Pb3Y2Sn3S12 (space group Pmc21, #26) was studied in r²SCAN, where its Sn 5p electron count per atom (filled states) equals 2.0, its S 3p electron count per atom (filled states) equals 4.7 and its normalized first moment of the occupied S 3p projected density of states about the VBM equals -2.14 eV.

Ba2CuAg (space group Amm2, #38) was studied in r²SCAN, where its Ba 5p electron count per atom (filled states) equals 6.0, its occupied Ba 5p band center relative to the Fermi level equals -14.42 eV, its Cu 3d electron count per atom (filled states) equals 9.9, its occupied Cu 3d band center relative to the Fermi level equals -2.68 eV, its Ag 4d electron count per atom (filled states) equals 9.9 and its occupied Ag 4d band center relative to the Fermi level equals -5.10 eV.

Within r2SCAN+rVV10, C12H17NOZn (space group P-1, #2) is found to have a N 2p electron count per atom (filled states) of 3.7, a normalized first moment of the occupied N 2p projected density of states about the VBM of -4.23 eV, a H 1s electron count per atom (filled states) of 0.7, a normalized first moment of the occupied H 1s projected density of states about the VBM of -5.44 eV, a Zn 3d electron count per atom (filled states) of 9.9 and a normalized first moment of the occupied Zn 3d projected density of states about the VBM of -5.27 eV.

Within r²SCAN, Ti4CoGa3 (space group P4/mmm, #123) is found to have a Ti 3d electron count per atom (filled states) of 3.0, an occupied Ti 3d band center relative to the Fermi level of -1.63 eV, a Co 3d electron count per atom (filled states) of 7.8, an occupied Co 3d band center relative to the Fermi level of -2.34 eV, a Ga 4s electron count per atom (filled states) of 1.1 and an occupied Ga 4s band center relative to the Fermi level of -6.94 eV.

NaBaPaO4 (space group Imma, #74) was studied in r²SCAN, where its O 2p electron count per atom (filled states) equals 4.9 and its normalized first moment of the occupied O 2p projected density of states about the VBM equals -1.56 eV.

MnPaTiO6 (space group C2/c, #15) was studied in r2SCAN+U, where its Ti 3d electron count per atom (filled states) equals 1.9, its normalized first moment of the occupied Ti 3d projected density of states about the VBM equals -3.15 eV, its O 2p electron count per atom (filled states) equals 4.8 and its normalized first moment of the occupied O 2p projected density of states about the VBM equals -2.51 eV.

Within r²SCAN, yttrium oxycarbonate (Y2O2(CO3)) (space group Cmcm, #63) is found to have an Y 4d electron count per atom (filled states) of 1.2, a normalized first moment of the occupied Y 4d projected density of states about the VBM of -2.44 eV, a C 2p electron count per atom (filled states) of 1.4, a normalized first moment of the occupied C 2p projected density of states about the VBM of -6.46 eV, an O 2p electron count per atom (filled states) of 4.8 and a normalized first moment of the occupied O 2p projected density of states about the VBM of -2.51 eV.

TiV5Au2 (space group P-4m2) was studied in r²SCAN, where its Ti 3d electron count per atom (filled states) equals 3.0, its occupied Ti 3d band center relative to the Fermi level equals -1.67 eV, its V 3d electron count per atom (filled states) equals 4.0, its occupied V 3d band center relative to the Fermi level equals -1.42 eV, its Au 5d electron count per atom (filled states) equals 9.4 and its occupied Au 5d band center relative to the Fermi level equals -5.86 eV.

Within r2SCAN+rVV10, PtS2Cl6 (space group P-1, #2) is found to have a Pt 5d electron count per atom (filled states) of 8.5, a normalized first moment of the occupied Pt 5d projected density of states about the VBM of -2.20 eV, a S 3p electron count per atom (filled states) of 3.6, a Cl 3p electron count per atom (filled states) of 5.2 and a normalized first moment of the occupied Cl 3p projected density of states about the VBM of -3.00 eV.

La2Pt5Ga4 (space group Fmmm, #69) was studied in r²SCAN, where its La 5d electron count per atom (filled states) equals 2.0, its occupied La 5d band center relative to the Fermi level equals -3.10 eV, its La 4f electron count per atom (filled states) equals 0.2, its occupied La 4f band center relative to the Fermi level equals -2.21 eV, its Pt 5d electron count per atom (filled states) equals 8.9 and its occupied Pt 5d band center relative to the Fermi level equals -3.89 eV.

CsAg2AuTe2 (space group C2/m, #12) was studied in r2SCAN+rVV10, where its Cs 5p electron count per atom (filled states) equals 6.0, its normalized first moment of the occupied Cs 5p projected density of states about the VBM equals -9.18 eV, its Ag 4d electron count per atom (filled states) equals 9.9, its normalized first moment of the occupied Ag 4d projected density of states about the VBM equals -4.35 eV, its Au 5d electron count per atom (filled states) equals 9.8 and its normalized first moment of the occupied Au 5d projected density of states about the VBM equals -4.06 eV.

Mg2PdCu2 (space group R-3m, #166) was studied in r²SCAN, where its Pd 4d electron count per atom (filled states) equals 9.7, its occupied Pd 4d band center relative to the Fermi level equals -3.40 eV, its Cu 3d electron count per atom (filled states) equals 9.8 and its occupied Cu 3d band center relative to the Fermi level equals -2.87 eV.

KMg2Cd2As3 (space group R-3m, #166) was studied in r2SCAN+rVV10, where its K 3p electron count per atom (filled states) equals 6.0, its normalized first moment of the occupied K 3p projected density of states about the VBM equals -14.30 eV, its Cd 4d electron count per atom (filled states) equals 10, its normalized first moment of the occupied Cd 4d projected density of states about the VBM equals -8.78 eV, its As 4s electron count per atom (filled states) equals 1.8 and its normalized first moment of the occupied As 4s projected density of states about the VBM equals -10.77 eV.

Within r2SCAN+rVV10, C20H18N4O4 (space group P-1, #2) is found to have a N 2p electron count per atom (filled states) of 3.4 and a normalized first moment of the occupied N 2p projected density of states about the VBM of -4.63 eV.

Within r2SCAN+rVV10, C12H10CoN2O6 (space group C2/c, #15) is found to have a N 2p electron count per atom (filled states) of 3.3, a normalized first moment of the occupied N 2p projected density of states about the VBM of -5.24 eV, a H 1s electron count per atom (filled states) of 0.5, a normalized first moment of the occupied H 1s projected density of states about the VBM of -7.19 eV, a Co 3d electron count per atom (filled states) of 7.2 and a normalized first moment of the occupied Co 3d projected density of states about the VBM of -1.84 eV.

Within r2SCAN+U+rVV10, TlBiCuCl6 (space group C2) is found to have a Cu 3d electron count per atom (filled states) of 9.3, a normalized first moment of the occupied Cu 3d projected density of states about the VBM of -3.61 eV, a Cl 3p electron count per atom (filled states) of 5.5 and a normalized first moment of the occupied Cl 3p projected density of states about the VBM of -2.06 eV.

Within r²SCAN, KLaTi2O6 (space group C2/c, #15) is found to have a Ti 3d electron count per atom (filled states) of 2.1, a normalized first moment of the occupied Ti 3d projected density of states about the VBM of -2.11 eV, an O 2p electron count per atom (filled states) of 4.9 and a normalized first moment of the occupied O 2p projected density of states about the VBM of -1.41 eV.

Pt4Cu3Ga (space group P4/mmm, #123) was studied in r²SCAN, where its Pt 5d electron count per atom (filled states) equals 9.1, its occupied Pt 5d band center relative to the Fermi level equals -3.38 eV, its Cu 3d electron count per atom (filled states) equals 9.7, its occupied Cu 3d band center relative to the Fermi level equals -2.43 eV, its Ga 4s electron count per atom (filled states) equals 1.2 and its occupied Ga 4s band center relative to the Fermi level equals -7.84 eV.

Within r²SCAN, Sc2GaAl2 (space group P4/mbm) is found to have an Al 3p electron count per atom (filled states) of 2.4 and an occupied Al 3p band center relative to the Fermi level of -2.93 eV.

Hf2NbC3 (space group P-3m1, #164) was studied in r²SCAN, where its Hf 5d electron count per atom (filled states) equals 2.8, its Nb 4d electron count per atom (filled states) equals 3.8, its C 2p electron count per atom (filled states) equals 3.3 and its occupied C 2p band center relative to the Fermi level equals -3.61 eV.

Within r²SCAN, Mg2ZrAu3 (space group P4/mmm) is found to have a Zr 4d electron count per atom (filled states) of 3.2, an occupied Zr 4d band center relative to the Fermi level of -2.32 eV, an Au 5d electron count per atom (filled states) of 9.7 and an occupied Au 5d band center relative to the Fermi level of -5.08 eV.

Within r²SCAN, Ta3Fe (space group Pm-3n, #223) is found to have a Ta 5d electron count per atom (filled states) of 4.1, an occupied Ta 5d band center relative to the Fermi level of -2.11 eV, a Fe 3d electron count per atom (filled states) of 6.7 and an occupied Fe 3d band center relative to the Fermi level of -2.31 eV.

Sr3PtAl3Ge2 (space group P-62m, #189) was studied in r²SCAN, where its Ge 4p electron count per atom (filled states) equals 3.6 and its occupied Ge 4p band center relative to the Fermi level equals -1.54 eV.

C22H18N4O2S2 (space group P-1, #2) was studied in r2SCAN+rVV10, where its C 2p electron count per atom (filled states) equals 2.7, its normalized first moment of the occupied C 2p projected density of states about the VBM equals -4.99 eV, its H 1s electron count per atom (filled states) equals 0.7, its normalized first moment of the occupied H 1s projected density of states about the VBM equals -6.22 eV, its O 2p electron count per atom (filled states) equals 4.6 and its normalized first moment of the occupied O 2p projected density of states about the VBM equals -3.94 eV.